First-principles data

r2SCAN + T-matrix and Boltzmann transport gives nickel substituting for carbon (NiC) in 3C-silicon carbide (#216) (neutral) (remark: this method missed its lab check; may not be converged in the phonon mesh; rough, as it's largely extrapolated to long waves) a κph (T = 300 K, n_def = 1 × 10²¹ cm⁻³) of 45.1 W/(m K).

HSE06 (partly with r2SCAN force constants) + T-matrix and Boltzmann transport gives vanadium substituting for silicon in zinc-blende Ge0.5Si0.5 (#216) (ordered model, charge -1, 2 unpaired electrons, no free-carrier scattering, 1e20 defects/cm³) (remark: the same calculation in r2SCAN missed its lab check on dopants that give free carriers; leaves out scattering by the defect's spin or reorientation; from a small supercell, whose images affect the defect strongly; the real, disordered material conducts heat much less well) a lattice thermal conductivity at 300 K with a boundary scattering length of 20 nm of 7.62 W/(m K), a lattice thermal conductivity at 300 K with a boundary scattering length of 100 nm of 15.3 W/(m K) and a lattice thermal conductivity at 300 K with a boundary scattering length of 1000 nm of 28.1 W/(m K).

PBEsol (partly with r2SCAN force constants) + T-matrix and Boltzmann transport gives oxygen substituting for arsenic (OAs) in cubic boron arsenide (charge +1, O relaxed off the site, no free-carrier scattering) (remark: the same calculation in r2SCAN missed its lab check on dopants that give free carriers; from a small supercell, whose images affect the defect strongly) a lattice thermal conductivity at 300 K for a defect concentration of 1 × 10¹⁷ cm⁻³ of 1210 W/(m K), a κ_lat(300 K) at a defect concentration of 1×10¹⁸ cm⁻³ of 945 W/(m K), a lattice thermal conductivity (LTC) with 1 × 10^19 defects/cm^3 at T = 300 K of 349 W/(m K) and a kph (300 K, defect conc. 1e20 cm⁻³) of 94.9 W/(m K).

r2SCAN + T-matrix and Boltzmann transport predicts that a substitutional lithium impurity (LiSi) in Si (silicon) (charge -1, 2 unpaired electrons, no free-carrier scattering) (remark: this method missed its lab check on dopants that give free carriers; leaves out scattering by the defect's spin or reorientation; rough, as it's largely extrapolated to long waves; rough, as its electronic state depends on the k-points; rough, as an atom is too loosely held to be harmonic) has a κph (T = 300 K, n_def = 1 × 10²¹ cm⁻³) of 11.8 W/(m K).